r²SCANh, of the electrons alone, at long wavelengths predicts that Zn2GaO2N (space group Cmc2_1, orthorhombic) has a birefringence of 0.037 and a refractive index of 2.087.
r²SCAN0, of the electrons alone, at long wavelengths gives NaLuGeO4 (space group Pnma) a birefringence of 0.032 and a refractive index of 1.695.
r²SCANh, of the electrons alone, at long wavelengths gives dmitryivanovite (monocalcium aluminate) a birefringence of 0.025 and a refractive index of 1.655. In experiments on it, the size of the birefringence is 0.02 (single crystal, at 589 nm) and the refractive index is 1.643 (at 589 nm).
r²SCANh, of the electrons alone, at long wavelengths predicts that CaLa2SnO6 (space group R-3, rhombohedral) has a birefringence of 0.075 and a refractive index of 1.992.
r²SCANh, of the electrons alone, at long wavelengths predicts that tetragonal double perovskite Sr2GaSbO6 has a birefringence of 0.007 and a refractive index of 1.945.
HSE06, on the structure from r²SCAN+U, of the electrons alone, at long wavelengths predicts that strontium hexahydroxocuprate(II) (space group P2_1/c, monoclinic) has a birefringence of 0.034 and a refractive index of 1.712.
r²SCANh, of the electrons alone, at long wavelengths predicts that LuInO3 (space group P6_3cm, hexagonal) has a birefringence of 0.032 and a refractive index of 1.982.
HSEsol, of the electrons alone, at long wavelengths predicts that chalcopyrite BeSiAs2 (space group I-42d) has a birefringence of 0.013 and a refractive index of 3.055.
r²SCANh, of the electrons alone, at long wavelengths gives Ba3ZnO4 (space group R-3c, rhombohedral) a birefringence of 0.033 and a refractive index of 1.949.
r²SCAN, of the electrons alone, at long wavelengths gives BiGaTeO6 (space group P-31c, trigonal) a birefringence of 0.011 and a refractive index of 2.158.
PBE0, of the electrons alone, at long wavelengths gives CsCl-type calcia a birefringence of 0.000 and a refractive index of 1.958. Experiment gives CaO (NaCl type, Fm-3m) a refractive index of 1.84 (average over various wavelengths).
r²SCANh, of the electrons alone, at long wavelengths predicts that ordered Mg0.5Zn0.5S (space group P-4m2, tetragonal) has a birefringence of 0.027 and a refractive index of 2.095.
HSE06, of the electrons alone, at long wavelengths gives CdTi2O5 (space group Cmcm) a birefringence of 0.013 and a refractive index of 1.866.
r²SCANh, of the electrons alone, at long wavelengths gives ordered Mg0.5Hg0.5Se (space group Pmn2_1, orthorhombic) a birefringence of 0.100 and a refractive index of 2.509.
HSE06, of the electrons alone, at long wavelengths gives ordered Mg0.5Zn0.5O (space group Pna2_1, orthorhombic) a birefringence of 0.018 and a refractive index of 1.780.
r²SCAN, of the electrons alone, at long wavelengths gives Cu2MgSiSe2S2 (space group Pmn2_1, orthorhombic) a birefringence of 0.134 and a refractive index of 2.556.
r²SCAN, of the electrons alone, at long wavelengths predicts that beryllia (space group F-43m, cubic) has a birefringence of 0.000 and a refractive index of 1.720. In experiments on BeO (P63mc), the refractive index is 1.718 (powder, fired at 1700 C). In experiments on BeO (bromellite, P63mc), the size of the birefringence is 0.015 (at 589 nm).
HSEsol, of the electrons alone, at long wavelengths gives In2AlN3 (space group Cmc2_1, orthorhombic) a birefringence of 0.023 and a refractive index of 2.361.
HSE06, of the electrons alone, at long wavelengths predicts that magnesium hafnate (space group R3c, rhombohedral) has a birefringence of 0.021 and a refractive index of 1.915.
r²SCANh, of the electrons alone, at long wavelengths gives Zn2SnS4 (space group I-4) a birefringence of 0.006 and a refractive index of 2.320.
PBE0, of the electrons alone, at long wavelengths predicts that ordered Ba0.2Sr0.8O (space group C2/m, monoclinic) has a birefringence of 0.000 and a refractive index of 1.853.
r²SCAN, of the electrons alone, at long wavelengths gives La4Ce7O20 (space group P-1) a birefringence of 0.051 and a refractive index of 2.369.
HSE06, of the electrons alone, at long wavelengths gives CaNbO4 (space group P2_1/c, monoclinic) a birefringence of 0.128 and a refractive index of 2.008.
r²SCANh, of the electrons alone, at long wavelengths predicts that Sc3Ga5O12 (space group Ia-3d) has a birefringence of 0.000 and a refractive index of 1.991.